Computed values

[rev-vdW-DF2] solid Sn3(Me)6S3, molecular crystal, space group P43212, 4 formula units per primitive cell: wavenumber of the softest optical mode at Γ = 12 cm^-1
[rev-vdW-DF2] solid Fe(C8H14NO)2 (C8H14NO has SMILES CC([O-])=CC(C)=NC(C)C), molecular crystal, space group Iba2, 4 formula units per primitive cell: wavenumber of the softest optical mode at Γ = 32 cm^-1